clean Mo(110), surface Mo atom (bonded to 10 Mo, and to 3 C of the adsorbate; level with the adsorbate-free surface's top heavy atom) beside intact adsorbed aniline, adsorbed at an areal density of 0.89/nm²; r²SCAN on r²SCAN+rVV10 geometries; ground-state QTAIM charge of Mo: 0.27 e; Bader charge of Mo with the core hole (hole charge included): -0.19 e
rhodium aluminide in Pm-3m, Mo substituting for Al at the (110) antiphase boundary, R = 1/2[1-11], after in-plane sliding away from the ideal structure; r2SCAN meta-GGA; Q_Bader(Mo), site nearest the fault plane: 0.82 e; shortest interatomic distance from Mo at the site adjacent to the fault plane (closest site): 2.504 Å; Bader charge of Mo far from the fault: 0.73 e; distance between Mo and its closest neighboring atom, far from the fault: 2.629 Å; relaxation volume Ω_rel in the bulk-like region distant from the fault: 5.9 Å³
nickel monosilicide in Pnma, molybdenum hopping between interstitial positions, lattice constants ordered as b < a < c; r2SCAN meta-GGA; Bader atomic charge of molybdenum in the transition-state configuration: 0.46 e; magnetic moment of Mo at the transition state: 0.0 μ_B; relaxation volume at the saddle point: 23.3 Å³; closest Mo-Ni contact in the saddle-point configuration: 2.39 Å; closest Mo-Si contact in the saddle-point configuration: 2.39 Å
hydroxyl-covered (0001) face of alpha-Al2O3 bearing 15.3 bridged OH groups per square nanometre, Mo atom (in F4Mo; bonded to 4 F, and to 3 O of the surface) of the adsorbed product of the step O-H* + O-MoF5* → (O)2MoF4* + HF (earlier: MoF6 binds at O-H and loses F as HF), adsorbed at an areal density of 0.73/nm²; r²SCAN on r²SCAN+rVV10 geometries (remark: the product may have lower forms; less sure, as electrons probably drifted into a level that the hole pulls down); Bader charge of Mo with the core hole (hole charge included): 2.69 e; core-hole-induced increase in the adsorbate's Bader electron count (overestimates CT): 0.87
excess Mo atom in non-crystalline W2N, largest-void insertion with ionic relaxation, mean of the per-site values; r2SCAN meta-GGA (remark: a learned potential made the glass); QTAIM charge of Mo at the equilibrium position: 1.00 e; volume of the Bader basin of Mo at its resting site: 13.6 Å³; on-site magnetic moment of molybdenum in its relaxed configuration: 0.0 μ_B; separation of the molybdenum atom from its closest neighbor in the relaxed state: 2.02 Å
molybdenite (molybdenum disulfide) in P6_3/mmc, C_S–H_i pair, 2H polytype, at the measured lattice, charge -1, atom: Mo with 1 C at 2.11 Å and 5 S at 2.40 to 2.41 Å, 2.1 Å from the defect; r2SCAN meta-GGA; Mo Bader charge q (ground state): 1.30 e; change in Mo Bader charge relative to the perfect crystal: 0.04 e
ditungsten carbide in P-31m, Mo_W; r2SCAN meta-GGA; Mo Bader charge: 0.84 e; local magnetic moment on Mo: 0.0 μ_B; trace of the relaxation volume tensor: 0.0 Å³; shortest molybdenum-carbon distance: 2.10 Å
niobium carbide in Fm-3m, molybdenum hopping between interstitial positions; r2SCAN meta-GGA; Bader atomic charge of molybdenum in the transition-state configuration: 0.76 e; magnetic moment of Mo at the transition state: 0.0 μ_B; relaxation volume at the saddle point: 24.6 Å³; closest Mo-C contact in the saddle-point configuration: 1.95 Å; closest Mo-Nb contact in the saddle-point configuration: 2.15 Å